Calculated properties

| Compound | System | Method | Remark | Reaction energy (each species adsorbed separately) [eV] |
|---|---|---|---|---|
| dissociation of adsorbed CH2C(CH)CH2 into adsorbed CH2C(C)CH2 and H on the Al/Ru-terminated RuAl(110) surface | - | RPBE//rev-vdW-DF2 | not checked against measurements | 0.00 |
| elementary step cyclo[C(CH2CH3)CH(O)CHCHCH]* → cyclo[C(CHCH3)CH(O)CHCHCH]* + H* on the Rh(100) surface | - | optB88-vdW//rev-vdW-DF2 | not checked against measurements | -0.08 |
| Langmuir–Hinshelwood step between Ir(hfac)* and H* forming Ir* and Hhfac* on Ir(111) | Hhfac: hexafluoroacetylacetone (enol), hfac: hexafluoroacetylacetonate | optB88-vdW//rev-vdW-DF2 | this method puts whole depositions too far uphill | 0.52 |
| the reaction SiFI3* → SiI3* + F* on Si-terminated HfSi(210) (axes b < c < a) | - | RPBE//rev-vdW-DF2 | not checked against measurements; an adsorbate has partly split | -0.53 |